We ran CCSD(T)//PBE0-D3(BJ) on the gas-phase reaction Rh(EtCp)(CO)2 → Rh(CO)2 + EtCp (remark: not checked against measurements) and found that its ΔH_diss(298 K) of the bond is 393.7 kJ/mol.
When gold [Fm-3m] (in shear on (001) along [110], other stresses relaxed) is calculated with RPBE, the true stress in shear at 1.4% strain is 0.29 GPa, the true stress in shear at 3.5% strain is 0.70 GPa and the true stress in shear at 7% strain is 1.19 GPa.
When the gas-phase reaction SbH2(NiPr2) → SbH2(NHiPr) + propene is calculated with transition-state theory on r2SCAN-D4//PBE0-D3(BJ) (remark: not checked against measurements), the log10 k∞ (s⁻¹) at 200 °C is -14.4, the log10 k∞ (s⁻¹) at 300 °C is -9.5 and the log10 k∞ (s⁻¹) at 400 °C is -6.1.
When an N atom (in N2; bonded to N, and to Co of the surface) of reacted N2O (split into N2 (on Co) and O (on Co)) on Co(0001) (clean surface) (coverage 1.19 per nm²) is calculated with r2SCAN ΔSCF on r2SCAN+rVV10 geometries (remark: other products may be lower), the N 1s BE (vs. EF, one-point calibration to experiment) is 400.11 eV.
When nitrogen-site phosphorus (PN) in aluminum nitride (charge +1, 1 unpaired electron, no free-carrier scattering, 1e20 defects/cm³, averaged over directions) is calculated with r2SCAN + T-matrix and Boltzmann transport (remark: this method missed its lab check on dopants that give free carriers; the defect's scattering is probably a little low; leaves out scattering by the defect's spin or reorientation), the lattice thermal conductivity suppression (1 − κL/κL,0) at 300 K is 67 % and the extra thermal resistivity at T = 300 K is 6.0 m K/kW.
We ran r2SCAN+rVV10 on the reaction O-H* + SiH2(NEt2)2 → O-SiH2(NEt2)* + HNEt2 (first ligand exchange) on hydroxyl-terminated α-Al2O3(0001), 15.3 bridging OH per nm² (1.37 nm² cell) and found that its change in activation energy on including ZPE, with the adsorbed state as the initial state is -0.09 eV, its ZPE correction to the transition state energy, referenced to the separated reactants is -0.08 eV, its zero-point correction to E_ads before reaction is 0.01 eV and its ΔE_ZPE of the overall reaction, from separated reactants to separated products is 0.02 eV.
We ran rev-vdW-DF2 on HCl_ads → Cl_ads + H_ads on the (0001) surface of ruthenium (remark: not checked against measurements) and found that its surface reaction energy ΔE, each adsorbate in its own cell is -2.01 eV.
We ran PBE0-D3(BJ)/SMD//B3LYP-D4 on the reaction of CH3C(O)OOH with Ge(GeH3)3(SiH2OH) in water to give CH3COOH and Ge(GeH3)3(OSiH2OH) (undissociated molecules at 1 mol/L in pure water, no explicit solvent) (remark: checked against only a few measurements) and found that its free-energy change ΔG from reactants to products at 25 °C is -418.8 kJ/mol.
When the reaction BuSH → SBu* + H* (by S-H scission, opening one of the surface's Si-N bonds; BuSH = butanethiol) on amorphous Si3N4 surface with 4.3 F atoms and 4.3 NH groups per nm² (1.16 nm² cell) is calculated with rev-vdW-DF2//r2SCAN+rVV10 (remark: r2SCAN+rVV10 missed its lab check on barriers; its edge-sharing tetrahedra may be unusually reactive; one patch of a glass that a learned potential made; the slab has a lower form), the transition-state energy relative to the adsorbed state is 0.92 eV and the transition-state level, with the zero of energy at the separated reactants is 0.28 eV.
When an O atom (bonded to 2 Hf at 2.10 to 2.27 Å and 2 Zr at 2.13 to 2.26 Å; 5.4 Å into the orthorhombic Hf0.5Zr0.5O2 from the interface) in a stack of orthorhombic Hf0.5Zr0.5O2(100) on amorphous Al2O3 is calculated with HSE06 ΔSCF (remark: atoms' shifts narrowly missed their lab check; one small model of the interface; the alloy is an ordered stand-in), the O 1s binding energy shift with respect to the average peak position within the orthorhombic Hf0.5Zr0.5O2 is 0.22 eV.
When a C atom (in C4H9S; bonded to 2 H and 2 C; one of 2 alike) of reacted BuSH (split into C4H9S (on Mo) and H (on Mo)) on O-covered Mo(110) (0.50 ML, threefold sites, 2×1) (coverage 0.89 per nm²) is calculated with RPBE ΔSCF on r2SCAN+rVV10 geometries (remark: not checked against measurements; other products may be lower; the hole is probably overscreened in this small cell), the core-level C 1s binding-energy shift (relative to C bonded to 2 H and 2 C in gaseous BuSH, 1.52 and 1.53 Å from its heavy neighbours, after adding the adsorbate-free surface's work function) is -0.98 eV.
We ran optB88-vdW//rev-vdW-DF2 on the decomposition of surface-bound CF3C(O)2CC(CF3)O to surface-bound CF3C(O)CC(CF3)O and oxygen adatom on Rh(211) (remark: not checked against measurements) and found that its surface reaction energy ΔE, each adsorbate in its own cell is -0.60 eV.